First-principles data

We ran GGA-PBE on Zn5Ir6MnC3 [Pmma, no. 51] and found that its net magnetization is 0.00 Bohr magnetons per atom. When PtVSe4 [P2/m, no. 10] is calculated with LDA, the net magnetization is 0.20 Bohr magnetons per atom. We ran PBE+D3(BJ) on ReWSSe3 [P3m1, no. 156] and found that its net magnetization is 0.06 Bohr magnetons per atom. When FePd2Co [Cm, no. 8] is calculated with GGA-PBE, the net magnetization is 1.37 Bohr magnetons per atom. When Al9Mn2Ba [C2/c, no. 15] is calculated with GGA-PBE, the net magnetization is 0.34 Bohr magnetons per atom. When CoAuLaGe2 [I-4m2, no. 119] is calculated with r²SCAN, the net magnetization is 0.34 Bohr magnetons per atom. When Sr2TiMnO6 [P4/mmm] (+0.8% biaxial strain in the (001) plane) is calculated with SCAN (remark: not the ground state), the net magnetization is 0.30 Bohr magnetons per atom. We ran GGA-PBEsol on Ni3PtFe [I4mm, no. 107] and found that its net magnetization is 0.99 Bohr magnetons per atom. We ran r²SCAN on VMgPBr [P4/mmm, no. 123] and found that its net magnetization is 0.00 Bohr magnetons per atom. When Ni3Pd4 [R-3m, no. 166] (magnetic moments reversed on every other (11-20) plane) is calculated with PW91, the net magnetization is 0.00 Bohr magnetons per atom. When FePd3Cu3Al [P-4m2] (+2.4% biaxial strain in the (001) plane) is calculated with GGA-PBEsol, the net magnetization is 0.46 Bohr magnetons per atom. We ran PBE+U on Nb2Ni2SrO9 [Aea2, no. 41] and found that its net magnetization is 0.43 Bohr magnetons per atom. When ReWSe4 [P-6m2, no. 187] is calculated with r²SCAN, the net magnetization is 0.17 Bohr magnetons per atom. We ran GGA-PBE on manganese dioxide [P42nm, no. 102] (P = 12 GPa) and found that its net magnetization is 0.00 Bohr magnetons per atom. When MnFeAlSb [P21] is calculated with GGA-PBE, the net magnetization is 0.82 Bohr magnetons per atom. We ran GGA-PBEsol on ScMn2AlAs [I4mm] (spins ferromagnetic) and found that its net magnetization is 0.80 Bohr magnetons per atom.